With LDA on r²SCAN+rVV10 geometries, we obtain for a T-phase (P4mm) PbZr0.5Ti0.5O3 (001) layer between two grounded Ir (001) contacts (17 cation planes thick, ending in PbO, ordered alloy, fcc Ir strained to fit the film, abrupt single-domain model) (remark: the same calculation in HSE06 missed its lab check) an electron barrier height for polarization directed away from the interface of 1.13 eV, an n-type SBH (polarization into the interface) of 1.17 eV, a Schottky barrier for holes Φ_Bp (P away from the contact) of 1.21 eV and a Schottky barrier for holes Φ_Bp (P toward the contact) of 1.17 eV. Calculations on the monoclinic-phase (P21/c) ZrO2 (001) capacitor with shorted Ta-terminated TaN(111) top and bottom electrodes (8 cation planes thick, clamped to the polar phase's lattice, twofold axis a along the polar phase's long axis, rock-salt TaN strained to fit the film, abrupt single-domain model) with LDA on r²SCAN+rVV10 geometries (remark: the same calculation in HSE06 missed its lab check; a band edge may be pinned at the Fermi level) yield a mean electron SBH of the two contacts of 0.19 eV and a mean Schottky barrier for holes at the two interfaces of 3.43 eV. Calculations on a shorted capacitor of wurtzite Ga0.67Sc0.33N (0001) between B-ended ZrB2(0001) electrodes (8 cation planes thick, ordered alloy with zigzag chains of the rarer cation, AlB2-type ZrB2 strained to fit the film, abrupt single-domain model) with LDA on r²SCAN+rVV10 geometries (remark: the same calculation in HSE06 missed its lab check) yield an electron barrier height for polarization directed away from the interface of 1.13 eV, an n-type SBH (polarization into the interface) of 1.99 eV, a Schottky barrier for holes Φ_Bp (P away from the contact) of 1.98 eV and a Schottky barrier for holes Φ_Bp (P toward the contact) of 1.11 eV. Calculations on the Ru/o-Hf0.5Zr0.5O2/Ru stack in short circuit ((111)-oriented Pca2_1 film, (0001)-oriented metal) (6 cation layers thick, ordered cation sublattice, hcp Ru matched to the film's in-plane cell, single-domain model with abrupt interfaces, polarization taken relative to cubic fluorite, Pt-substituted first electrode plane at the top interface, polarization pointing away from that interface) with LDA on r²SCAN+rVV10 geometries (remark: the same calculation in HSE06 missed its lab check) yield an electron barrier height for polarization directed away from the interface of 1.98 eV, an n-type SBH (polarization into the interface) of 1.72 eV, a Schottky barrier for holes Φ_Bp (P away from the contact) of 1.98 eV and a Schottky barrier for holes Φ_Bp (P toward the contact) of 2.25 eV. Calculations on a shorted capacitor of wurtzite Al0.67Sc0.33N (0001) between Ti-ended TiN(111) electrodes (8 cation planes thick, ordered alloy with zigzag chains of the rarer cation, rock-salt TiN strained to fit the film, single domain, with Si in place of all the outermost cations at its top interface, polarized away from the top interface) with PBEsol on r²SCAN+rVV10 geometries (remark: the same calculation in HSE06 missed its lab check; the electrode is strained by up to 5.6%; an interface reacted; carriers spilled into the film in r2SCAN+rVV10, so barriers and fields reflect a pinned band edge, not the interface) yield an electron barrier height for polarization directed away from the interface of -0.45 eV, an n-type SBH (polarization into the interface) of 1.63 eV, a Schottky barrier for holes Φ_Bp (P away from the contact) of 3.49 eV and a Schottky barrier for holes Φ_Bp (P toward the contact) of 1.41 eV. With PBEsol with a finer k-mesh on r²SCAN+rVV10 geometries, we obtain for a T-phase (P4mm) PbZr0.5Ti0.5O3 (001) layer between two grounded Ag (001) contacts (16 cation planes thick, ending in (Zr,Ti)O2 below and PbO above, ordered alloy, fcc Ag strained to fit the film, single domain, polarized toward the top interface) (remark: the same calculation in HSE06 missed its lab check; sensitive to the k-mesh) an electron barrier height for polarization directed away from the interface of 1.65 eV, an n-type SBH (polarization into the interface) of 1.00 eV, a Schottky barrier for holes Φ_Bp (P away from the contact) of 0.75 eV and a Schottky barrier for holes Φ_Bp (P toward the contact) of 1.40 eV. With LDA on r²SCAN+rVV10 geometries, we obtain for a shorted capacitor of wurtzite ZnO (0001) between N-ended ZrN(111) electrodes (8 cation planes thick, rock-salt ZrN strained to fit the film, abrupt single-domain model) (remark: the same calculation in HSE06 missed its lab check; carriers spilled into the film in r2SCAN+rVV10, so barriers and fields reflect a pinned band edge, not the interface) an electron barrier height for polarization directed away from the interface of 0.95 eV, an n-type SBH (polarization into the interface) of -0.25 eV, a Schottky barrier for holes Φ_Bp (P away from the contact) of -0.18 eV and a Schottky barrier for holes Φ_Bp (P toward the contact) of 1.02 eV. With HSE06 band edges on the r²SCAN+rVV10 line-up, we obtain for the Ti/o-Hf0.5Zr0.5O2/Ti stack in short circuit ((001)-oriented Pca2_1 film, (0001)-oriented metal) (film thickness 8 cation planes, ordered cation arrangement, misfit strain taken up by hcp Ti, sharp interfaces, no domain walls, P measured from cubic fluorite) (remark: this method missed its lab check; the film became distorted at an interface) an electron barrier height for polarization directed away from the interface of 1.36 eV, an n-type SBH (polarization into the interface) of 0.87 eV, a Schottky barrier for holes Φ_Bp (P away from the contact) of 4.37 eV and a Schottky barrier for holes Φ_Bp (P toward the contact) of 4.87 eV. Calculations on a short-circuited asymmetric capacitor of tetragonal BaTiO3 (001) (P4mm) on SrRuO3(001) with SrO termination, topped by Al(001) (17 cation planes terminated by TiO2, cubic perovskite SrRuO3 and fcc Al electrodes strained to the film, abrupt, single domain, P pointing away from the top electrode) with r²SCAN+rVV10 (remark: the same calculation in HSE06 missed its lab check; an electrode reconstructed; sensitive to spin; carriers spilled into the film in r2SCAN+rVV10, so barriers and fields reflect a pinned band edge, not the interface) yield an electron barrier height for polarization directed away from the interface of -0.29 eV, an n-type SBH (polarization into the interface) of 0.11 eV, a Schottky barrier for holes Φ_Bp (P away from the contact) of 2.52 eV and a Schottky barrier for holes Φ_Bp (P toward the contact) of 2.12 eV.